Within harmonic transition-state theory on rev-vdW-DF2, the elementary step RuO3(OH)* + H* → RuO3* + H2O* on Ru(10-15) (remark: this method missed its lab check on barriers; the saddle is only one stage's, and another may be higher; DFT didn't follow the whole path) is found to have a log10(k_f/s⁻¹) at 200 °C, per site at unit coverages of 1.9, a log10(k_f/s⁻¹) at 300 °C, per site at unit coverages of 3.9, a log10(k_f/s⁻¹) at 400 °C, per site at unit coverages of 5.4 and a common logarithm of the rate constant of the back reaction in s⁻¹ per site, at 300 °C and unit coverages of 4.9.
gaseous GeMe3(NCO) (name: (isocyanato)trimethylgermane) was studied in B2GP-PLYP-D3(BJ)//ωB97X-D3(BJ) (remark: not checked against measurements), where its first vertical ionization energy equals 10.19 eV and its adiabatic ionization energy equals 9.46 eV.
A Zn atom (bonded to 5 O; 2.51 Å from the defect) at interstitial H (charge -1; as a hydroxyl; nearest metals Zn at 2.4 Å, Zn at 2.4 Å, Zn at 2.5 Å, In at 2.8 Å and In at 2.9 Å) in amorphous In-Ga-Zn oxide (In:Ga:Zn = 3:1:2) was studied in DFT-r2SCAN (remark: not checked against measurements; a learned potential made the glass; metals trap two of the electrons, and in HSE06 such forms are almost never as stable as charge +1; without the cell's charged background, about 0.2 eV higher per unit of positive charge; with the core hole its sign may differ), where its initial-state Zn 1s core-level binding energy shift relative to the Zn average in the defect-free film equals -0.66 eV and its ΔE_B(Zn 1s, initial state) with respect to the same site in the defect-free cell equals -0.22 eV.
Within rev-vdW-DF2, the reaction CHCHCHCC* → CHCHCH* + C2* on Al-terminated RuAl(100) (remark: the barrier may be too low, as DFT didn't follow the whole path) is found to have a C–C separation in the transition state of the bond undergoing scission of 2.31 Å, a magnitude of the TS imaginary frequency with the slab atoms held fixed of 237 cm^-1, a net adsorbate charge at the transition state from Bader analysis of -3.78 e and a ZPE correction to E_a,fwd of -0.08 eV.
Within ωB97M-V//ωB97X-D3(BJ), the gas-phase dissociation Mg(NMe2)(OH)⁺ → Mg(OH) + NMe2⁺ (remark: not checked against measurements; a structure keeps a stray imaginary mode; a ground state's spin is unsure; the ion is taken intact, though it has a lower isomer) is found to have an E_diss at 0 K of 4.38 eV.
tetragonal (P42/nmc) HfO2 with Al on 6.25% of the cation sites and compensating vacancies on 1.56% of the O sites (clamped to the polar phase's (001) plane at +1% biaxial strain, in its own lowest orientation, one quasi-random Hf30Al2O63 cell) was studied in r²SCAN+rVV10 (remark: the tetragonal cell is distorted, and is tetragonal only on average), where its average Born effective charge of Al equals 3.08 e, its average Born effective charge of Hf equals 5.15 e and its average Born effective charge of O equals -2.55 e.
V(Si)–V(O) in orthorhombic Si2N2O (disilicon dinitride oxide) (Cmc2_1) (charge -3, spin 1/2, about C1 symmetry, nucleus: N with 3 Si at 1.72 to 1.74 Å, 1.74 Å from the atom with the most spin) was studied in DD-PBE0 on HSE06 geometries, where its a_iso(¹⁴N) equals 23.4 MHz, its ¹⁴N anisotropic hyperfine constant b (A∥ = a + 2b) equals 3.22 MHz, its ¹⁴N nuclear quadrupole coupling constant equals -2.28 MHz and its net unpaired spin inside the atomic Voronoi polyhedron equals 0.064 electrons.
An ordered monolayer of the silanetriol C11H24O3Si (O-H* + R-Si(OH)3 → O-Si(OH)2R* + H2O, R = undec-10-enyl) on α-quartz SiO2(0001) with 9.7 geminal silanols per nm² (3.25 molecules per nm², 2 per cell) was studied in optB88-vdW on rev-vdW-DF2 geometries (remark: not checked against measurements; the silanes aren't cross-linked; includes a rearrangement of the surface), where its grafting energy per molecule from the vapour onto the ungrafted surface (favourable when negative) equals -1.56 eV.
an isolated pair of neutral Ni and Cs atoms (lowest electronic state found, the interaction energy over the bare nuclei's repulsion) was studied in scalar-relativistic r²SCAN (remark: not checked against measurements), where its screening function Φ(R = 0.3 Å) equals 0.126, its screening function Φ(R = 0.35 Å) equals 0.0987, its screening function Φ(R = 0.4 Å) equals 0.0792, its screening function Φ(R = 0.45 Å) equals 0.0630, its screening function Φ(R = 0.5 Å) equals 0.0499 and its screening function Φ(R = 0.6 Å) equals 0.0327.
Within r²SCAN+rVV10, Zn/Nb co-substituted wurtzite GaN with cation-site fractions of 16.7% Zn and 8.33% Nb (stress-free, Ga36Zn8Nb4N48 SQS supercell, one configuration) is found to have a crystal volume per cation-sublattice site of 23.27 Å³, a c-to-a ratio of 1.618 and an average internal parameter u of 0.3773.
a free-standing (001) slab of nonpolar orthorhombic (Pbcn) Hf0.5Zr0.5O2 with 5 cation layers (Miller indices referred to a 5.0 × 5.7 × 5.2 Å cell, alternating Hf and Zr planes, clean surface) was studied in r²SCAN+rVV10 (remark: not checked against measurements), where its magnitude of the in-plane relative cation–anion displacement in the middle of the slab equals 0.034 Å and its out-of-plane polar displacement of cations relative to anions at the film centre (magnitude) equals 0.000 Å.
a single NO molecule on suspended single-layer h-BN containing a one-ring, six-atom vacancy with 6 singly H-terminated edge atoms was studied in transition-state theory on HSE06-D3(BJ) on r²SCAN+rVV10 geometries (remark: not checked against measurements; the molecule can also react with the sheet; rough, by a factor of ten or more; no tunnelling), where its common logarithm of the passage rate in s⁻¹ through one opening from gas at 1 bar and 25 °C equals -18.0 and its common logarithm of the passage rate in s⁻¹ through one opening from gas at 1 bar and 400 °C equals -4.9.
Within harmonic transition-state theory on RPBE//rev-vdW-DF2, the dissociation of adsorbed SiHF3 into adsorbed SiF3 and adsorbed H on the Ru/Si-terminated (110) surface of CsCl-type RuSi (remark: a pose with a barely broken bond is lower; the path may rise further; it probably has a faster way to split; only an estimate, as no saddle converged; the reactant is unbound in this method, so this means little) is found to have a log10 of the forward rate coefficient in s⁻¹ at 200 °C of 12.6, a log10 of the forward rate coefficient in s⁻¹ at 300 °C of 12.5 and a log10 of the forward rate coefficient in s⁻¹ at 400 °C of 12.4.
Within CCSD(T)//ωB97X-D3(BJ), gaseous HOCl (name: hypochlorous acid) (remark: not checked against measurements) is found to have a first vertical ionization energy of 11.22 eV, an adiabatic ionization energy of 11.06 eV, an AEA (anion consists of loosely bound fragments) of 1.98 eV and a vertical detachment energy of the anion (weakly bound fragments) of 4.40 eV.
gaseous PtMe(cod) (name: (1,5-cyclooctadiene)(methyl)platinum) was studied in B2GP-PLYP-D3(BJ)//ωB97X-D3(BJ) (remark: not checked against measurements), where its first vertical ionization energy equals 6.23 eV, its adiabatic ionization energy equals 5.84 eV, its vertical first electron affinity equals 0.71 eV, its AEA with rearrangement upon electron attachment equals 1.32 eV and its anion vertical detachment energy (after anion rearrangement) equals 2.27 eV.
a hole-induced peroxide defect (self-trapped holes, net charge +2) in amorphous In-Ga-Zn oxide of atomic ratio In:Ga:Zn = 2:1:2 (on atoms up to a few Å from a valence-band-edge O atom initially bound to Zn at 1.85 and 1.90 Å and to In at 2.11 Å, Fermi energy at the conduction band edge, with respect to the perfect film) was studied in HISS (remark: a learned potential made the glass; not checked against measurements, and a related check on crystals missed; one site in one model), where its E^f (q = +2) equals 3.35 eV.
the gas-phase dissociative electron attachment e⁻ + MoO2Cl(OMe) → MoO2Cl⁻ + OCH3 was studied in r²SCAN-D4//ωB97X-D3(BJ) (remark: not checked against measurements; a ground state's spin is unsure), where its thermochemical threshold E_th(0 K) equals 1.85 eV.
Within ωB97X-D3(BJ), gaseous SnH2(thf)⁺ (doublet, in loosely held pieces, cation of: dihydrido(tetrahydrofuran)tin) is found to have a shortest Sn–H distance of 2.558 Å and a Sn–O interatomic distance of 2.177 Å.
the H-transfer step from adsorbed SiH2F to the Ir(111) surface, SiH2F* → SiHF* + H* was studied in RPBE//rev-vdW-DF2 (remark: not checked against measurements), where its surface reaction energy ΔE, each adsorbate in its own cell equals -1.02 eV.
V(N)–V(Ga) in GaN (gallium nitride) (charge +2, spin 1, about Cs symmetry, nucleus: Ga with 4 N at 1.89 to 1.98 Å, 3.29 Å from the atom with the most spin, mean of 2 alike) was studied in DD-PBE0 on HSE06 geometries, where its ⁶⁹Ga quadrupolar coupling constant C_Q equals -20.0 MHz and its net unpaired spin inside the atomic Voronoi polyhedron equals -0.001 electrons.
Within ωB97X-D3(BJ), gaseous OsOF4⁺ (doublet, cation of: tetrafluorooxoosmium) is found to have an Os Hirshfeld charge of 1.17 e, an O Hirshfeld charge of 0.04 e, a Hirshfeld charge q(F) per atom of -0.05 e, a Hirshfeld spin density on Os of 0.70, a Hirshfeld spin density on O of -0.06 and a Hirshfeld N_α − N_β for each F atom of 0.09.
an adsorbed Sn monomer on fully H-capped Si(111) (one H per topmost Si) (adsorbed without reacting with the surface) was studied in r²SCAN+rVV10 (remark: this method missed its lab check), where its binding energy relative to the free atom (positive = bound) equals 0.80 eV.
Within DFT-r2SCAN, an O atom (bonded to 2 In and 1 Ga; 3.06 Å from the defect) at interstitial H (charge -1; as a hydroxyl; nearest metals Ga at 2.4 Å, In at 2.6 Å, In at 2.7 Å, Ga at 2.8 Å and Ga at 2.9 Å) in a-InGaO (In:Ga = 1:1) (remark: not checked against measurements; a learned potential made the glass; the structure isn't a minimum in HSE06; metals trap two of the electrons, and in HSE06 such forms are almost never as stable as charge +1; includes a lasting rearrangement of the glass; without the cell's charged background, about 0.2 eV higher per unit of positive charge; with the core hole its sign may differ) is found to have an initial-state O 1s core-level binding energy shift relative to the O average in the defect-free film of 0.43 eV and a ΔE_B(O 1s, initial state) with respect to the same site in the defect-free cell of 0.60 eV.
N on O's site in amorphous In2O3 (at an O site originally bonded to In at 2.09 Å, In at 2.14 Å, In at 2.17 Å, Fermi level at the conduction band minimum, against ½N2 and ½O2) was studied in DFT-r2SCAN (remark: a learned potential made the glass; not checked against measurements, and a related check on crystals missed; a single hole may be bound too weakly; one site in one model), where its E^f (q = 0) equals 4.36 eV.
Within B2GP-PLYP-D3(BJ)//ωB97X-D3(BJ), the gas-phase ion-pair formation e⁻ + Sn(CH2tBu)Cl3 → SnCl3⁻ + CH2tBu⁺ (rearranged) + e⁻ (remark: not checked against measurements) is found to have a thermochemical threshold E_th(0 K) of 5.23 eV.
Within rev-vdW-DF2, a 5-layer stack of WSe2 in AbA BcB CaC AcA BaB stacking (sites lettered from the bottom, anions in capitals) (remark: not checked against measurements) is found to have a ΔV (electrostatic potential averaged over atomic sites, layer 2 − layer 1, counted from the bottom) of -42.6 mV, a ΔV (electrostatic potential averaged over atomic sites, layer 3 − layer 2, counted from the bottom) of -52.4 mV, a ΔV (electrostatic potential averaged over atomic sites, layer 4 − layer 3, counted from the bottom) of -0.1 mV and a ΔV (electrostatic potential averaged over atomic sites, layer 5 − layer 4, counted from the bottom) of 41.8 mV.
the reaction SiCl3F* → SiCl2F* + Cl* on Si-terminated TaSi2(10-12) was studied in optB88-vdW//rev-vdW-DF2 (remark: the same calculation in rev-vdW-DF2 missed its lab check), where its activation barrier relative to the adsorbed reactant equals 0.62 eV and its TS energy vs. gas-phase reactant equals 0.12 eV.
the reaction SiH2* → SiH* + H* on Sc/Si-terminated ScSi(010) (axes c < a < b) was studied in r²SCAN+rVV10//rev-vdW-DF2 (remark: the same calculation in rev-vdW-DF2 missed its lab check; the program warned about an electronic state; the barrier may be too low, as DFT didn't follow the whole path), where its activation barrier relative to the adsorbed reactant equals 0.22 eV.
the wet-etch step in which aqueous HF2⁻ breaks the Ge-H bond of SiGe (modeled as the cluster Ge(SiH3)(OH)2-H) (associative attack at 1 molar etchant, with 3 more water molecules included explicitly) was studied in PBE0-D3(BJ)/SMD//B3LYP-D4 (remark: this method missed its lab check; the change with temperature is unreliable; ωB97M-V's barriers for Ge and SiGe are far above those from measured etch rates), where its log10 of the per-bond transition state theory rate in s⁻¹ at 80 °C in 1 M etchant equals -4.2.
Within rev-vdW-DF2, the reaction of adsorbed NH3 with adsorbed Br to form adsorbed NH2 and adsorbed HBr on the Si-terminated (10-12) facet of NbSi2 (remark: not checked against measurements) is found to have a surface reaction energy ΔE, each adsorbate in its own cell of 0.93 eV.
gaseous AlF(NH2)2 (name: diamidofluoroaluminium) was studied in CCSD(T)//ωB97X-D3(BJ) (remark: not checked against measurements), where its adiabatic ionization energy equals 9.58 eV.
An O atom (bonded to 2 In and 2 Zn; 3.56 Å from the defect) at an O vacancy holding one H (charge -1; as H on metal; the missing O was bonded to 2 In and 2 Zn; nearest metals Zn at 1.9 Å, Zn at 2.0 Å, In at 2.2 Å, In at 2.4 Å and Zn at 3.3 Å) in a-InZnO (In:Zn = 1:2) was studied in DFT-r2SCAN (remark: not checked against measurements; a learned potential made the glass; it may ionize in a larger cell; metals trap two of the electrons, and in HSE06 such forms are almost never as stable as charge +1; without the cell's charged background, about 0.2 eV higher per unit of positive charge; with the core hole its sign may differ), where its initial-state O 1s core-level binding energy shift relative to the O average in the defect-free film equals 0.13 eV and its ΔE_B(O 1s, initial state) with respect to the same site in the defect-free cell equals -0.02 eV.